amorphous InGaZnO4 generated with a cooling rate of 3 K/ps, Ga atom (bonded to 4 O; 3.50 Å from the defect) at interstitial H (charge +1; as a hydroxyl; nearest metals Zn at 2.5 Å, Zn at 2.6 Å, In at 2.7 Å, Zn at 2.9 Å and Zn at 3.0 Å) by DFT (r2SCAN) (remark: such values missed their lab check; a learned potential made the glass) -> ⁷¹Ga quadrupolar coupling constant C_Q -5.1 MHz, EFG asymmetry parameter η 0.85